With transition-state theory with Eckart tunneling on PW6B95-D3(BJ)//ωB97X-D3(BJ), we obtain for the gas-phase reaction MoF6 + cyclo[NHSiH2NHSiH2] → Mo(cyclo[NSiH2NHSiH2])F5 + HF (second reactant: a molecular model of a silazane ring of two Si; surface modeled: silicon nitride) (remark: not checked against measurements; a structure keeps a stray imaginary mode) a log10(k∞/cm³ molecule⁻¹ s⁻¹) at 100 °C of -23.1, a log10(k∞/cm³ molecule⁻¹ s⁻¹) at 200 °C of -21.3, a log10(k∞/cm³ molecule⁻¹ s⁻¹) at 300 °C of -20.1 and a log10(k∞/cm³ molecule⁻¹ s⁻¹) at 400 °C of -19.3.
Calculations on the gas-phase reaction HfCpCl3 + cyclo[NHSiH2NHSiH2] → Hf(cyclo[NSiH2NHSiH2])Cl3 + CpH (second reactant: a molecular model of a silazane ring of two Si; surface modeled: silicon nitride) with transition-state theory with Eckart tunneling on r2SCAN-D4//ωB97X-D3(BJ) (remark: not checked against measurements; a structure keeps a stray imaginary mode) yield a log10(k∞/cm³ molecule⁻¹ s⁻¹) at 100 °C of -28.6, a log10(k∞/cm³ molecule⁻¹ s⁻¹) at 200 °C of -26.0, a log10(k∞/cm³ molecule⁻¹ s⁻¹) at 300 °C of -24.2 and a log10(k∞/cm³ molecule⁻¹ s⁻¹) at 400 °C of -22.9.
Calculations on the formation of CuH(OH)Cl from CuCl and H2O by gas-phase oxidative addition with transition-state theory with Eckart tunneling on PW6B95-D3(BJ)//ωB97X-D3(BJ) (remark: the same calculation in ωB97M-V missed its lab check on rates; needs a change of spin, so may be far slower; may be far slower at low pressure; a path in another spin may be far faster) yield a decadic logarithm of the infinite-pressure rate coefficient in cm³ s⁻¹ molecule⁻¹ for the triplet route at 100 °C of -50.5, a decadic logarithm of the infinite-pressure rate coefficient in cm³ s⁻¹ molecule⁻¹ for the triplet route at 200 °C of -42.3, a decadic logarithm of the infinite-pressure rate coefficient in cm³ s⁻¹ molecule⁻¹ for the triplet route at 300 °C of -36.9 and a decadic logarithm of the infinite-pressure rate coefficient in cm³ s⁻¹ molecule⁻¹ for the triplet route at 400 °C of -33.0.
With transition-state theory with Eckart tunneling on PW6B95-D3(BJ)//ωB97X-D3(BJ), we obtain for the gas-phase silylation Co(acac)2 + SiH4 → Co(SiH3)(acac) + Hacac (Hacac: acetylacetone (enol), acac: acetylacetonate) (remark: not checked against measurements) a log10(k∞/cm³ molecule⁻¹ s⁻¹) at 100 °C of -34.7, a log10(k∞/cm³ molecule⁻¹ s⁻¹) at 200 °C of -29.9, a log10(k∞/cm³ molecule⁻¹ s⁻¹) at 300 °C of -26.8 and a log10(k∞/cm³ molecule⁻¹ s⁻¹) at 400 °C of -24.6.
Calculations on the reaction RhCl(PF3)2(g) + Si2H6(g) → Rh(SiH3)(PF3)2(g) + SiH3Cl(g) with transition-state theory with Eckart tunneling on r2SCAN-D4//ωB97X-D3(BJ) (remark: not checked against measurements; in ωB97M-V at 300 °C it's limited by collisions, so only an upper bound; a far lower saddle may exist; overstated, as the saddle lies below the reactants) yield a log10(k∞/cm³ molecule⁻¹ s⁻¹) at 100 °C of -9.5, a log10(k∞/cm³ molecule⁻¹ s⁻¹) at 200 °C of -9.5, a log10(k∞/cm³ molecule⁻¹ s⁻¹) at 300 °C of -9.4 and a log10(k∞/cm³ molecule⁻¹ s⁻¹) at 400 °C of -9.5.
With transition-state theory with Eckart tunneling on ωB97M-V//ωB97X-D3(BJ), we obtain for the insertion channel of the gas-phase SiF2 + MoO2Cl2 reaction leading to MoO2(SiClF2)Cl (remark: this method missed its lab check on rates; a lower saddle may exist; may be far slower at low pressure) a log10(k∞/cm³ molecule⁻¹ s⁻¹) at 100 °C of -15.8, a log10(k∞/cm³ molecule⁻¹ s⁻¹) at 200 °C of -15.6, a log10(k∞/cm³ molecule⁻¹ s⁻¹) at 300 °C of -15.4 and a log10(k∞/cm³ molecule⁻¹ s⁻¹) at 400 °C of -15.2.
With transition-state theory with Eckart tunneling on r2SCAN-D4//ωB97X-D3(BJ), we obtain for the gas-phase reaction SiCl(CH3)3 + cyclo[OSiH2OSiH2OSiH2OSiH2] → Si(CH3)3(OSiH2OSiH2OSiH2OSiH2Cl) (second reactant: a molecular model of a siloxane ring of four Si; surface modeled: silica) (remark: not checked against measurements) a log10(k∞/cm³ molecule⁻¹ s⁻¹) at 100 °C of -36.6, a log10(k∞/cm³ molecule⁻¹ s⁻¹) at 200 °C of -32.3, a log10(k∞/cm³ molecule⁻¹ s⁻¹) at 300 °C of -29.4 and a log10(k∞/cm³ molecule⁻¹ s⁻¹) at 400 °C of -27.3.
With transition-state theory with Eckart tunneling on r2SCAN-D4//ωB97X-D3(BJ), we obtain for Ta((CH3)3CN)(N(CH3)2)3 + CH3OH → Ta((CH3)3CNH)(N(CH3)2)3(CH3O) (addition, gas phase) (remark: not checked against measurements; may be far slower at low pressure) a log10(k∞/cm³ molecule⁻¹ s⁻¹) at 100 °C of -13.7, a log10(k∞/cm³ molecule⁻¹ s⁻¹) at 200 °C of -13.8, a log10(k∞/cm³ molecule⁻¹ s⁻¹) at 300 °C of -13.9 and a log10(k∞/cm³ molecule⁻¹ s⁻¹) at 400 °C of -13.9.